First-principles data

HSE06 hybrid DFT gives MgRuGa (Pmmm) a DOS within ~0.2 eV of EF of 0.324 states/eV per atom and an average Fermi velocity of 7.404 10⁵ m/s.

DFT (PBEsol) predicts that InGaAlAs3 (Cm) (remark: without LO-TO splitting) has a top zone-centre optical mode of 347 cm^-1.

r²SCAN+rVV10 predicts that Pt5Al (Cmmm) has a DOS within ~0.2 eV of EF of 0.773 states/eV per atom.

PET-OMat-S (machine-learned potential) predicts that Mo2Si3C5 (R3m) (+1% biaxial strain in the (0001) plane) (remark: without LO-TO splitting) has a top zone-centre optical mode of 813 cm^-1.

PET-OMat-S (machine-learned potential) predicts that SrCa2Ga (P4/mmm) has a lowest zone-center optical phonon frequency (negative if imaginary) of 55.07 cm^-1.

r²SCAN+D3(BJ) predicts that hydrogen (H) (Pa-3) (at 2 GPa) (remark: doubtful: two programs disagree under rVV10) has an average volume per atom of 7.4 Å^3/atom.

LAK predicts that Y3IrAg2 (P-3m1) has a heat of formation of -0.50 eV/atom.

DFT-LDA predicts that CaMnSi2O6 (R-3) (-3% uniaxial strain along [11-20], other dimensions held) has a largest on-site spin moment of 4.532 μB.

HSE06 hybrid DFT predicts that Zr4N3O (Cmmm) has a calculated band-gap energy of 0.00 eV.

HSE06 hybrid DFT predicts that Ti6PdSb (Pm-3) has a DOS within ~0.2 eV of EF of 0.636 states/eV per atom.

HSE06 hybrid DFT gives MgMnTeO6 (P312) (remark: not the ground state) a heat of formation of -1.64 eV/atom.

r2SCAN meta-GGA predicts that Ga7As4Sb3 (R3m) has a lowest zone-center optical phonon frequency (negative if imaginary) of 30.89 cm^-1, an average lattice thermal conductivity at 300 K of 19.31 W/(m·K), a κL perpendicular to c at 300 K of 21.61 W/(m·K), a c-axis lattice thermal conductivity at 300 K of 14.72 W/(m·K) and a mean κ_lat of the monoisotopic crystal at T = 300 K of 19.70 W/(m·K).

MACE-MPA-0 (machine-learned potential) predicts that Ta5Mo (Cmmm) has a Debye characteristic temperature from elastic data of 221.8 K.

HSE06 hybrid DFT predicts that Rb2NaTlI4 (P2/m) has a heat of formation of -1.41 eV/atom.

r2SCAN meta-GGA predicts that La4N2S3 (C2/c) (-1.5% uniaxial strain along [010]) has an energy relative to the unstrained structure of 1.860 meV atom⁻¹ and a uniaxial stress (tension positive) of -1.672 GPa.

DFT (PBEsol) gives Ni2Ga2Al (P-3m1) (+1% biaxial strain in the (0001) plane, other dimensions held) (remark: without LO-TO splitting) a top zone-centre optical mode of 345 cm^-1.

DFT (PBEsol) gives PdRu7Si4 (I-42m) a D_calc of 8.857 g cm⁻³, a mean distance to the closest neighbouring atom of 2.402 Å, a unit-cell edge length a of 5.580 Å, a c of 11.15 Å and an average distance from the Ru site to the atoms in its nearest-neighbour shell of 2.625 Å.

PET-OMat-S (machine-learned potential) predicts that CsAcSeTe (R3m) (-2.4% uniaxial strain along [0001]) has a lowest zone-center optical phonon frequency (negative if imaginary) of 47.42 cm^-1.

r2SCAN meta-GGA predicts that Mn2RhB2 (Cmmm) (+4.5% shear strain between [010] and [001]) has a mean distance to the closest neighbouring atom of 2.044 Å, a minimum first-shell coordination distance d_min of Rh of 2.254 Å and a longest Rh–X distance (X = first-shell neighbor) of 2.254 Å.

HSEsol gives Ti4Ni4In2BiSb (I-4) a lowest zone-center optical phonon frequency (negative if imaginary) of 94.29 cm^-1.

DFT (PBEsol) gives fergusonite lanthanum niobate (+1% biaxial strain in the (010) plane) a low-frequency dielectric constant of 24.7. As measured, unstrained LaNbO4 (C2/c) has a static permittivity of 19.3 (ceramic, at microwave frequency).

DFT-LDA predicts that face-centered cubic gold (-1.5% biaxial strain in the (111) plane) has an ab-plane ρ × λ of 8.152 10⁻¹⁶ Ω m², a (ρλ)_c of 8.376 10⁻¹⁶ Ω m² and a ⟨σ∥⟩ (tension positive) of -3.288 GPa.

DFT (PBEsol) predicts that Mg3HgO4 (P3m1) has a bulk elastic modulus of 111 GPa.

SCAN gives In4Al2AsBi5 (P3m1) a heat of formation of -0.05 eV/atom.